{"compound": "gaseous [Al(NMe2)3]2", "system": "name: tris(dimethylamido)aluminium dimer", "method": "PBE0-D3(BJ)//ωB97X-D3(BJ)", "vertical ionization energy [eV]": 6.83}
{"compound": "SiO2 on Si(001) under 1.5% biaxial tension", "system": "O atom (bonded to 2 Si at 1.63 to 1.65 Å with an angle of 132°; 3.4 Å from the defect's centre; 1.7 Å into the amorphous SiO2 from the interface) at an O vacancy (charge 0; 0.3 Å into the Si from the interface) in a stack", "method": "PBEsol ΔSCF on HSE06 geometries", "remark": "atoms' shifts narrowly missed their lab check; one small model of the interface", "O 1s XPS peak shift toward higher binding energy from the average position inside the amorphous SiO2 before the defect is introduced [eV]": -0.81, "O 1s core-level shift in the initial-state approximation, relative to the average for atoms inside the amorphous SiO2 in the absence of the defect [eV]": 0.04, "O 1s final-state shift, referenced to the mean peak position in the interior of the pristine amorphous SiO2 [eV]": -0.85}
{"compound": "NH3(ads) on hex. MoSi2(10-11) (Si-term.)", "method": "rev-vdW-DF2", "remark": "this method missed its lab check on binding energies", "adsorption Gibbs free energy ΔG_ads(T, p) at T = 200 °C and p = 10 Pa, harmonic approximation [eV]": 0.25, "adsorption Gibbs free energy ΔG_ads(T, p) at T = 300 °C and p = 10 Pa, harmonic approximation [eV]": 0.48, "adsorption Gibbs free energy ΔG_ads(T, p) at T = 400 °C and p = 10 Pa, harmonic approximation [eV]": 0.71}
{"compound": "melt-quenched amorphous InGaZnO4 (quench rate 3 K/ps)", "system": "O atom (bonded to 2 Ga and 1 Zn; to 3 Ga and 1 Zn without the defect; 3.02 Å from the defect) at an O vacancy holding one H (charge +1; as H on metal; the missing O was bonded to 1 Ga and 3 Zn; nearest metals Ga at 1.8 Å, Zn at 1.9 Å, Zn at 2.9 Å, Zn at 3.1 Å and Ga at 3.3 Å)", "method": "HSE06 on r2SCAN geometries", "remark": "such values missed their lab check; a learned potential made the glass; includes a lasting rearrangement of the glass; the sign means little, as η is near 1", "C_Q(¹⁷O) [MHz]": 3.83}
{"compound": "niobium mononitride", "space_group": "No. 187", "system": "tungsten in an interstitial position (W_i)", "method": "PBEsol on r2SCAN geometries", "remark": "not checked against measurements", "dissolution energy of W, referenced to bulk W [eV]": 12.36}
{"compound": "second transition state for Al–Sb bond cleavage in Al(OH)2(H2O)-SbH2 (AlSb cluster model) by HF in aqueous solution", "system": "3 further explicit waters, etchant at 1 mol/L, a path on which the metal first binds the new group; at this point: Al-Sb breaks", "method": "ωB97M-V/SMD//B3LYP-D4", "Wiberg bond order (WBO) of the aluminum–antimony bond to the leaving group": 0.26, "intrinsic atomic orbital (IAO) charge on the Al center [e]": 1.53, "IAO atomic charge on the departing Sb atom [e]": -0.47}
{"compound": "H-covered 4H-SiC(0001) with bilayer steps", "system": "reaction NH2(g) + H* → NH3(g) (abstraction by a radical) at a surface C atom at a step's edge, 2.62 nm² cell", "method": "transition-state theory on HSE06-D3(BJ)//r2SCAN+rVV10", "remark": "r2SCAN+rVV10 missed its lab check on barriers", "log₁₀ of the rate of crossing the barrier from the gas, per free site, in s⁻¹, at p = 1 Torr and T = 1100 °C": 3.2, "log₁₀ of the rate of crossing the barrier from the gas, per free site, in s⁻¹, at p = 1 Torr and T = 1350 °C": 3.4, "log₁₀ of the rate of crossing the barrier from the gas, per free site, in s⁻¹, at p = 1 Torr and T = 1600 °C": 3.6}
{"compound": "clean GaAs(001)-β2(2×4), strained by −3.0% in its plane", "system": "reaction 2 As (top layer) → As2(g) + a dimer vacancy (desorption of a group V dimer) at the two atoms of one dimer (bare As and bare As), outermost-layer dimer, 2.40 nm² slab cell", "method": "HSE06-D3(BJ)//r2SCAN+rVV10", "remark": "not checked against measurements; for the first to leave a perfect terrace", "E_rxn to fully separated products [eV]": 3.92}
{"compound": "gaseous Ti(CH2SiMe3)Cl3⁺", "system": "doublet, cation of: trichloro(trimethylsilylmethyl)titanium", "method": "ωB97X-D3(BJ)", "remark": "the ion is at best metastable", "max. bond angle Cl-Ti-Cl [degrees]": 114}
{"compound": "[As(C6H4O2)(OH)]⁰(aq)", "system": "trigonal pyramidal, singlet, ligand bound by 2 phenolic O; ligand, in any protonation state: catecholate", "method": "ωB97M-V/SMD//B3LYP-D4 with no outer waters", "As IAO atomic charge [e]": 1.41, "intrinsic atomic orbital charge on the catecholate ligand [e]": -0.98, "IAO charge on the hydroxide ligand [e]": -0.43, "q_IAO(most positive H) [e]": 0.417}
{"compound": "wurtzite ZnO", "space_group": "P63mc", "system": "vacancy of O, charge +1, spin 1/2, about C3v symmetry, nucleus: Zn with 3 O at 1.92 Å, 3.41 Å from the atom with the most spin", "method": "DD-PBE0 on HSE06 geometries", "remark": "this charge is never the stable one", "zinc-67 nuclear quadrupole coupling constant (NQCC) [MHz]": 49.9, "local spin population from Voronoi analysis [electrons]": 0.133}
{"compound": "amorphous Si3N4 with 4.3 NH2 and 4.3 NH per nm², carrying the product of N-H* + Mo(NtBu)2(NMe2)2 → N-Mo(NtBu)2(NMe2)* + HNMe2", "system": "reaction Mo(NtBu)2(NMe2)* + H2 → MoH(NtBu)(NHtBu)(NMe2)*, lateral cell area: 2.33 nm²", "method": "r2SCAN+rVV10", "remark": "its edge-sharing tetrahedra may be unusually reactive; one patch of a glass that a learned potential made; the slab has a lower form", "H–N bond length of the newly formed bond in the product [Å]": 1.02, "Mo–H bond length of the newly formed bond in the product [Å]": 1.81}
{"compound": "otherwise H-covered Si(110)", "system": "band of the bend of H bonded to two Si (one mode per cell) at the reacting site after the step SiH2Cl* → SiH* + HCl(g) (at two bonded surface atoms (Ge-SiH2Cl and Ge-H)), 1.3 nm² cell", "method": "r2SCAN+rVV10", "remark": "not checked against measurements; this method's intensities are noisy on Si and Ge, and weak ones by twofold or more; the product may have lower forms", "infrared intensity I⊥ (per cell, field perpendicular to the surface plane) [km/mol]": 3.2}
{"compound": "BaIrIn2", "space_group": "Cmcm", "system": "r2SCAN structure, axes a < c < b", "method": "LAK", "ballistic conductance per unit area across the (001) plane [×10¹⁵ S/m²]": 0.364, "ballistic conductance per unit area across the (100) plane [×10¹⁵ S/m²]": 0.405, "ballistic conductance per unit area across the (010) plane [×10¹⁵ S/m²]": 0.220, "ballistic conductance per unit area across the (110) plane [×10¹⁵ S/m²]": 0.389, "ballistic conductance per unit area across the (101) plane [×10¹⁵ S/m²]": 0.398, "ballistic conductance per unit area across the (011) plane [×10¹⁵ S/m²]": 0.343}
{"compound": "a-In–Ga–Zn–O with cation ratio In:Ga:Zn = 4:1:1", "system": "O atom (of a hydroxyl; neighbours Zn at 2.08 Å (which has 4 O), In at 2.17 Å (5 O), In at 2.31 Å (5 O); H at 1.009 Å; 1.01 Å from the defect) at interstitial H (charge +1; as a hydroxyl; nearest metals Zn at 2.4 Å, In at 2.5 Å, In at 2.6 Å, In at 2.7 Å and In at 2.7 Å)", "method": "r2SCAN", "remark": "not checked against measurements; a learned potential made the glass; without the cell's charged background, about 0.2 eV higher per unit of positive charge; with the core hole its sign may differ", "initial-state chemical shift of the O 1s binding energy from its mean in the defect-free film [eV]": 0.69, "initial-state chemical shift of the O 1s XPS binding energy from the same atom's defect-free value [eV]": 0.55}
{"compound": "gas-phase reaction Sn(NHtBu)4 → Sn(NH2)(NHtBu)3 + Me2C=CH2", "method": "transition-state theory on ωB97M(2)//PBE0-D3(BJ)", "remark": "not checked against measurements", "log10 k∞ (s⁻¹) at 200 °C": -17.0, "log10 k∞ (s⁻¹) at 300 °C": -11.8, "log10 k∞ (s⁻¹) at 400 °C": -8.1}
{"compound": "subsurface O interstitial at the Al-terminated Al3Ti(110) surface", "system": "most stable subsurface site within 2.15 Å of the surface, 1.4 O per nm²", "method": "RPBE on rescaled rev-vdW-DF2 geometries", "remark": "the same calculation in rev-vdW-DF2 missed its lab check on pure metals", "ΔE_abs of O vs. gas-phase H2O − H2 (negative = exothermic) [eV]": 0.01, "energy difference ΔE with respect to O at the surface adsorption site [eV]": 1.55}
{"compound": "anatase TiO2 with 1 Zr for Ti in 16 formula units", "system": "stress-free, space group P-4m2", "method": "r2SCAN+rVV10", "remark": "not checked against measurements", "O character of the VBM": 0.97, "normalized projection of the CBM onto Ti atoms": 0.97}
{"compound": "an O vacancy in amorphous In-Ga-Zn oxide (In:Ga:Zn = 3:2:1)", "system": "32 sampled sites that can trap electrons, Fermi level at the conduction band minimum", "method": "HISS", "remark": "a learned potential made the glass; not checked against measurements", "share of sites most stable in charge state 0 [%]": 59, "share of sites most stable in charge state +2 [%]": 41}
{"compound": "TiSi2", "space_group": "Fddd", "system": "free-standing 0.64 nm thick (001) film, with a the shortest axis and c the longest, 3 atomic layers, with 5.1 H atoms/nm² adsorbed in an ordered layer on the top face, 300 K, current along [100]", "method": "r2SCAN", "remark": "not checked against measurements", "ballistic conductance per unit width at E − EF = -0.2 eV [G₀/nm]": 3.55, "ballistic conductance per unit width at E − EF = -0.1 eV [G₀/nm]": 3.26, "ballistic conductance per unit width at E − EF = +0.1 eV [G₀/nm]": 3.71, "ballistic conductance per unit width at E − EF = +0.2 eV [G₀/nm]": 5.09}
{"compound": "tungsten silicide", "space_group": "No. 139", "system": "boron in an interstitial position (B_i)", "method": "r2SCAN + defect scattering theory", "remark": "not checked against measurements; only the initial slope, as a whole at.% may add far less; may not be converged with the cell's size", "direction-averaged residual resistivity per atomic percent in the dilute limit [μΩ cm per at.%]": 66.8, "a-axis residual resistivity per atomic percent in the dilute limit [μΩ cm per at.%]": 65.6, "dilute-limit defect resistivity per at.% for current along c [μΩ cm per at.%]": 69.1}
{"compound": "gas-phase dissociative electron attachment e⁻ + TiCl3(SMe) → TiCl3 + SMe⁻", "method": "B2GP-PLYP-D3(BJ)//ωB97X-D3(BJ)", "remark": "not checked against measurements", "thermochemical threshold at 0 K [eV]": 1.22}
{"compound": "O at the Σ5 (310)[001] symmetric tilt grain boundary in fcc Cu", "system": "interstitial, 2.47 solute atoms per nm²", "method": "r2SCAN + Landauer transport", "remark": "this method missed its lab check on pure metals' clean boundaries", "ΔRA relative to the clean boundary [fΩ m²]": 0.325, "ASR (area-specific resistance) [fΩ m²]": 0.478, "average probability of electron reflection [%]": 35.4, "ballistic Landauer conductance per unit area [×10¹⁵ S/m²]": 0.7397}
{"compound": "ligand-dissociation step Ir(cyclo[CCHCHCHCH])(CO)2* ⟶ Ir(CO)2* + cyclo[CCHCHCHCH]* at the Ir(211) surface", "method": "rev-vdW-DF2", "remark": "this method missed its lab check; no saddle, and the path may rise further", "peak energy of the proposed reaction pathway with respect to the adsorbed reactant [eV]": 0.49}
{"compound": "a-InZnO (In:Zn = 1:3)", "system": "O atom (neighbours Zn at 1.91 Å (which has 4 O), Zn at 1.95 Å (4 O), Zn at 1.96 Å (5 O), Zn at 2.02 Å (4 O); H at 2.14 Å; 2.14 Å from the defect) at interstitial H (charge 0; as H on metal; nearest metals Zn at 1.7 Å, Zn at 2.0 Å, Zn at 2.2 Å, Zn at 2.7 Å and Zn at 2.8 Å)", "method": "HSE06 on r2SCAN geometries", "remark": "a learned potential made the glass; the structure isn't a minimum in HSE06; this form is never the stable one in HSE06", "spin-up minus spin-down s-electron count in the atomic PAW sphere [electrons]": 0.006, "p component of the local spin magnetization in the PAW sphere [electrons]": 0.073}
{"compound": "wurtzite GaN", "space_group": "P63mc", "system": "Si on Ga's site next to a vacancy of Ga, charge -1, spin 1/2, about C1 symmetry, nucleus: Ga with 4 N at 1.92 to 1.95 Å, 1.93 Å from the atom with the most spin", "method": "r2SCAN on HSE06 geometries", "remark": "the isotropic part lacks core polarization; in a test radical the isotropic part was over 25% off the all-electron value", "A_iso(⁶⁹Ga) [MHz]": -97.4, "axial hyperfine coupling constant b of ⁶⁹Ga (with A∥ = a + 2b) [MHz]": 3.15}
{"compound": "La2Sn5", "space_group": "No. 65", "system": "geometry optimized at the r²SCAN level, axis convention a < c < b", "method": "LAK + Boltzmann transport with a constant mean free path", "remark": "the same calculation in r2SCAN missed its lab check; a component's sign depends on the scattering that is assumed; so anisotropic that a polycrystal's value can lie far from the mean", "weak-field ordinary Hall coefficient at 295 K with the magnetic field along the a axis [×10⁻¹⁰ m³/C]": 3.16, "ordinary RH (B ∥ b, B → 0, 295 K) [×10⁻¹⁰ m³/C]": -3.49, "ordinary weak-field Hall coefficient at 295 K with the field along the c axis (negative for electron-like carriers) [×10⁻¹⁰ m³/C]": 13.4, "direction-averaged ordinary low-field Hall coefficient RH at 295 K (negative for electrons) [×10⁻¹⁰ m³/C]": 4.34}
{"compound": "LiPt7", "space_group": "Fm-3m", "system": "averaged over orientations, single crystal with fully diffuse surfaces", "method": "PBEsol + a Boltzmann size-effect model", "remark": "not checked against measurements; its bulk resistivity comes from a calculation that missed its lab check", "ρ_film (5 nm, 295 K) [μΩ cm]": 14.6, "ρ_film (10 nm, 295 K) [μΩ cm]": 11.9, "ρ_film (20 nm, 295 K) [μΩ cm]": 10.5, "ρ_film (50 nm, 295 K) [μΩ cm]": 9.70}
{"compound": "a single Au adatom at an A step (with a square microfacet) of Co(0001)", "method": "transition-state theory on r2SCAN+rVV10 with RPBE's prefactor", "remark": "this method missed its lab check on barriers; only a scale, as the barrier is under 3 kT", "terrace site-to-site jump frequency per path at 250 °C [s⁻¹]": 8.7e+10, "terrace site-to-site jump frequency per path at 400 °C [s⁻¹]": 1.5e+11}
{"compound": "the first transition state in the aqueous cleavage of the Ge-O bond of Ge(OH)F2-OGe(OH)3 (a cluster model of GeO2) by F⁻", "system": "3 further explicit waters, etchant at 1 mol/L, associative path; at this point: Ge-F forms", "method": "B3LYP-D4/C-PCM", "Ge-O bond distance (bond to the leaving group) [Å]": 1.739, "imaginary frequency (absolute value) [cm⁻¹]": 94, "interatomic distance r(Ge-F) for the developing bond [Å]": 2.900, "angle between the forming bond and the leaving-group bond [degrees]": 78}
{"compound": "gaseous MoCl(CO)2", "system": "name: dicarbonylchloromolybdenum", "method": "ωB97X-D3(BJ)", "remark": "a ground state's spin is unsure", "Hirshfeld charge q(Mo) [e]": 0.44, "Hirshfeld charge q(Cl) [e]": -0.29, "net Hirshfeld charge of each carbonyl (CO) ligand [e]": -0.08, "Hirshfeld spin density on Mo": 2.53, "Hirshfeld spin density on Cl": 0.07, "Hirshfeld-integrated spin density on each CO fragment": 0.20}
{"compound": "the reaction CNH* → NH* + C* on Al-terminated RuAl(100)", "method": "RPBE//rev-vdW-DF2", "remark": "not checked against measurements", "reaction energy at infinite separation of the adsorbed species [eV]": 0.24}